Simulation summary

Calculations on the reaction Si-N + HBr → Si-Br + H-N of one molecule with one Si-N bond in Si40O40N18C10H14 model of amorphous SiOCN with 11 at.% hydrogen (one representative 1.73 Å bond, attacked Si coordinated by 3 O and 1 N, leaving N by 3 Si at 115° and 122° to that bond) with PBE0-D3(BJ) on r2SCAN+rVV10 geometries (remark: the glass is a bond-switching model; the highest of 2 saddles) yield a computed transition-state band gap at Γ of 6.51 eV.